{"compound": "wurtzite AlN", "space_group": "P63mc", "system": "B on Al's site next to interstitial N, charge 0, spin 1/2, about Cs symmetry, nucleus: Al with 4 N at 1.86 to 1.88 Å, 2.93 Å from the atom with the most spin", "method": "PBEsol on HSE06 geometries", "remark": "the isotropic part lacks core polarization", "isotropic hyperfine parameter a for ²⁷Al [MHz]": -9.21, "axial part b of the aluminum-27 hyperfine interaction (A∥ = A_iso + 2b) [MHz]": 0.50}
{"compound": "alpha-Al2O3", "space_group": "R-3c", "system": "Hf_Al–N_O pair, charge +1, spin 1/2, about C1 symmetry, nucleus: Al with 5 O at 1.86 to 2.00 Å and 1 N at 1.91 Å, 1.91 Å from the atom with the most spin", "method": "HSE06 hybrid DFT", "remark": "the isotropic part lacks core polarization", "isotropic hyperfine parameter a for ²⁷Al [MHz]": -19.6, "axial part b of the aluminum-27 hyperfine interaction (A∥ = A_iso + 2b) [MHz]": 1.32}